Calculated properties

At the phonons alone in r2SCAN, at 300 K level, Ti₂HfC₃ in Immm shows an electron mean free path λ at 300 K (r2SCAN) of 18.8 nm.